Calculated properties

We ran HSE06@PBE on Ga incorporated on the Al sublattice (Ga_{Al}) (4-fold site) in Al₂CS [No. 156] (1/18 substitution) and found that its calculated maximum gap around the Fermi energy is 2.593 eV and its calculated electronic gap between occupied and empty levels is 2.593 eV.
We ran DFT (PBEsol) on a neutral O interstitial (Oᵢ) in LiNO₃ [No. 167] (30 atoms per supercell) and found that its calculated maximum gap around the Fermi energy is 2.478 eV and its calculated electronic gap between occupied and empty levels is 2.478 eV.
We ran PBE0 on a neutral missing K atom (v_{K}) (next to 3 Br and 3 Cl) in K₃Cl₂Br [No. 187] (24 atoms per supercell) and found that its calculated maximum gap around the Fermi energy is 5.651 eV, its calculated electronic gap between occupied and empty levels is 0.000 eV, its net magnetic moment of the simulation cell (spin only) is 1 μ_B and its largest single-site spin moment (m_max) is 0.240 μ_B.
We ran HSE06@PBE on a neutral missing O atom (v_{O}) (site 1 of 6) in Hf₃ZrO₈ [No. 38] (24 atoms per supercell) and found that its calculated maximum gap around the Fermi energy is 3.676 eV and its calculated electronic gap between occupied and empty levels is 2.245 eV.
When P substituting for As in wurtzite AlAs [P63mc] (1 in 24) is calculated with DFT (PBEsol), the calculated maximum gap around the Fermi energy is 1.654 eV and the calculated electronic gap between occupied and empty levels is 1.654 eV. Measurements on undoped AlAs (zincblende, F-43m) find a band gap of 2.15 eV (298 K).
When substitutional C (C_{Si}) in diamond cubic Si (3.12% C doping) is calculated with DFT (PBE), the calculated maximum gap around the Fermi energy is 0.547 eV and the calculated electronic gap between occupied and empty levels is 0.547 eV. In experiments on undoped Si (diamond structure, Fd-3m), the band gap is 1.11 eV.
When a neutral O vacancy (site 1 of 3) in θ-Al2O3 [C2/m] (30-atom cell) is calculated with DFT-LDA, the calculated maximum gap around the Fermi energy is 3.343 eV and the calculated electronic gap between occupied and empty levels is 3.343 eV. As measured, undoped Al2O3 (θ, C2/m) has a band gap of 7.4 eV.
We ran DFT (PBE) on GeSi7 [P-43m] and found that its calculated maximum gap around the Fermi energy is 0.420 eV and its calculated electronic gap between occupied and empty levels is 0.420 eV.